1. surface reaction CH$_{3}$O_ads → HCHO_ads + H_ads on RhAl(110), Al/Rh termination: RPBE//rev-vdW-DF2 (remark: not checked against measurements) energy change of the surface reaction, each species adsorbed on its own 0.48 eV
2. gas-phase dissociation C6H6 → Ph + H, parent molecule: benzene: PBE0-D3(BJ)//ωB97X-D3(BJ) (remark: not checked against measurements) bond dissociation energy D_0 4.65 eV
3. W-doped SnO$_{2}$ (P42/mnm, 6.25% of Sn sites substituted, 1.7×10²¹ cm⁻³), periodic array of neutral dopants, at the undoped r2SCAN lattice, no spin-orbit coupling: TASK on r²SCAN geometries (remark: not checked against measurements; dopant states pin the Fermi level, so the carrier count is an estimate) CBM weight on W 2.0 %, conduction band edge spin splitting (minority minus majority) 0.039 eV
4. amorphous SiO$_{2}$ film surface with an areal OH density of 4.1/nm², reaction O-[C4H12NSi]* + AlMe2(OiPr) → O-AlMe(OiPr)* + [C4H12NSi]Me (AlMe2(OiPr) = isopropoxodimethylaluminium) at a full inhibitor layer of bis(dimethylamino)dimethylsilane (bound by SiMe2(NMe2)2 + H* → SiC4H12N* + C2H7N; 2.1 per nm²), less one molecule per cell,, 1.45 nm² cell, gas at 10 Pa: transition-state theory on optB88-vdW//r²SCAN+rVV10 (remark: not checked against measurements; one patch of a glass that a learned potential made; the reference layer relaxed to a lower form; the slab has a lower form; with estimated vibrations) log10 of the net turnover frequency in s⁻¹ at 150 °C, neglecting competing reactions -14.8, log10 of the net turnover frequency in s⁻¹ at 250 °C, neglecting competing reactions -9.6, log10 of the net turnover frequency in s⁻¹ at 350 °C, neglecting competing reactions -7.6
5. N_O in amorphous In-Ga oxide (In:Ga = 3:1), at an O site originally bonded to Ga at 1.93 Å, Ga at 1.93 Å, In at 2.13 Å: HSE06 (relaxed in HSE06) (remark: a learned potential made the glass; not checked against measurements, and a related check on crystals missed; the RPA puts such levels lower in energy; one site in one model) charge-state transition level (+/-) under the CBM 0.40 eV
6. bare (0001) surface of α-Al$_{2}$O$_{3}$, surface O atom (bonded to 3 Al, and to Zr of the adsorbate; 0.1 Å below the adsorbate-free surface's top heavy atom; one of 3 alike) beside reacted ZrCp(NMe2)3 (split into C6H18N3Zr (on Al and O) and C5H5 (on Al)), coverage 0.73 per nm²: PBEsol ΔSCF on r²SCAN+rVV10 geometries (remark: its lab check passed, but had no case like this; other products may be lower) binding energy E$_{b}$ of the oxygen 1s level with respect to the vacuum level of the surface without adsorbates (calibrated to one measured line) 536.01 eV, E$_{B}$(O 1s) − E$_{B}$(substrate O 1s) 0.55 eV
7. a-Y$_{2}$Si$_{2}$O$_{7}$, reaction Y-O + H2O → Y-OH + H-O of one molecule with one Y-O bond, lowest found in a search over such bonds: r²SCAN+rVV10 (remark: this method missed its lab check on reaction energies; a learned potential made the glass; the search is unsure in glasses with a metal; the attacked bond doesn't fully break) overall reaction energy from the free gas molecule and guest-free glass to the product (negative if downhill) -1.73 eV
8. thermal TiAl ALD on the Al-terminated (110) face of γ-TiAl with TiF$_{4}$ as the first reactant, Al(CH$_{3}$)$_{2}$Cl as the second and H$_{2}$ as the third, doses: 10 Pa for 2 s then 100 Pa for 10 s then 100 Pa for 10 s, with 5 s purges: a mean-field microkinetic model on optB88-vdW//rev-vdW-DF2 (worse than guessing on published processes) (remark: this model missed its lab check; saturation is unsure, as dense layers rebuild the surface; no growth of TiAl, with solid C favoured; that may be false, as this functional puts deposition too far uphill; the co-reactant alone keeps depositing its own metal; not yet steady) net number of Al atoms deposited per unit area per cycle at 300 °C 0.37 atoms/nm², net number of Ti atoms deposited per unit area per cycle at 300 °C 0.00 atoms/nm²
9. SiO$_{2}$ on 4H-SiC(0001) and (000-1) (model 3), C dangling bond (backed by three Si) (charge -1; 0.7 Å into the 4H-SiC from the interface at the C face (000-1) of 4H-SiC; nearest its centre are C at 0.0 Å, Si at 1.8 Å and Si at 1.8 Å) in a stack: PBEsol on HSE06 geometries (remark: atoms' shifts narrowly missed their lab check; one small model of the interface) initial-state C 1s BE with the defect minus that without it, for one atom 0.0 Å from the defect center -1.80 eV, defect-induced initial-state Si 2p binding-energy shift averaged over 3 atoms 1.8 Å from the defect center -0.88 eV, defect-induced C 1s XPS binding energy shift in the initial-state approximation, averaged over the 5 atoms forming the lower-valued of 2 sets located 3.1 Å from the center of the defect -0.59 eV, defect-induced C 1s BE shift without final-state effects (mean of 4 atoms 3.1 Å from the defect center, higher signed value of the 2 site types there) -0.54 eV, initial-state O 1s BE with the defect minus that without it, for one atom 3.4 Å from the defect center -0.62 eV, initial-state Si 2p BE with the defect minus that without it, for one atom 3.4 Å from the defect center -0.55 eV
10. amorphous InGaZnO$_{4}$, O atom (bonded to 1 In, 1 Ga and 1 Zn; 2.20 Å from the defect) at interstitial H (charge -1; as a hydroxyl; nearest metals Ga at 2.5 Å, Ga at 2.5 Å, Ga at 2.8 Å, Ga at 2.9 Å and In at 3.0 Å): r2SCAN meta-GGA (remark: not checked against measurements; a learned potential made the glass; metals trap two of the electrons, and in HSE06 such forms are almost never as stable as charge +1; includes a lasting rearrangement of the glass; without the cell's charged background, about 0.2 eV higher per unit of positive charge; with the core hole its sign may differ) initial-state chemical shift of the O 1s binding energy from its mean in the defect-free film 0.19 eV, initial-state oxygen 1s core-electron binding energy minus that of the same atom without the defect 0.22 eV
11. aqueous cleavage of the Si-O bond of Si(OH)2-O in the ring Si(OH)2O(SiH2O)3 (a cluster model of SiO2) by H3PO4, 3 further explicit waters, etchant at 1 mol/L, associative path: LC-ωPBE-D3(BJ)/SMD//B3LYP-D4 (remark: this method missed its lab check) relative Gibbs energy of the pre-reactive complex (25 °C, separated reactants as zero) 23.6 kJ/mol, ΔG‡(TS1) vs. separated reactants (Si–O formation, 25 °C) 59.4 kJ/mol, free energy of intermediate 1 (adduct) at 25 °C with respect to the separated reactants 49.1 kJ/mol, Gibbs free energy of the second transition state (H transfer) relative to the separated reactants at 25 °C 68.2 kJ/mol, Gibbs free energy of the second intermediate (adduct) relative to the separated reactants at 25 °C 58.9 kJ/mol, Gibbs energy ΔG of the post-reactive complex relative to the reactants at infinite separation (25 °C) 25.3 kJ/mol
12. gas-phase reaction Sn(NEtMe)4 + H2S → Sn(NEtMe)3(SH) + HNEtMe: ωB97M-V//PBE0-D3(BJ) (remark: not checked against measurements; the reactants first form a complex; the barrier from the reactants' complex may be much higher) enthalpy of activation at 298 K (one step, relative to separated reactants) -1.4 kJ/mol, ΔG^‡ at 298 K, 1 bar for one step, referenced to isolated reactants 46 kJ/mol, ΔG^‡ at 500 K, 1 bar for one step, referenced to isolated reactants 79 kJ/mol, ΔG^‡ at 700 K, 1 bar for one step, referenced to isolated reactants 112 kJ/mol
13. rutile TiO$_{2}$ supercell (8 formula units) with 4 Ga and 4 Sb substituting for Ti atoms, lowest arrangement found, stress-free, space group P-421m, the ideal rutile cell's axes a ≤ b: PBEsol on r²SCAN+rVV10 geometries (remark: not checked against measurements) avg. O Born effective charge (BEC, aa component) -2.04 e, bb component of the Born effective charge tensor averaged over O sites -2.04 e, site-averaged BEC of O along c -2.18 e
14. gaseous Sr(allyl), name: (allyl)strontium: ωB97X-D3(BJ) minimum center–ligand bond length r(Sr–C) 2.675 angstrom, longest Sr–C distance from the central atom to a ligand 2.705 angstrom
15. gaseous RuH2Cl, name: chlorodihydridoruthenium: ωB97M-V//ωB97X-D3(BJ) (remark: a species has a lower, rearranged form) spin multiplicity of the ground state 2
16. gas-phase dissociative attachment (e + CF$_{2}$CFCF$_{2}$ → CF$_{2}$⁻ + C$_{2}$F$_{3}$), parent molecule: pentafluoroallyl radical: ωB97M-V//ωB97X-D3(BJ) (remark: not checked against measurements) 0 K thermochemical threshold energy 3.12 eV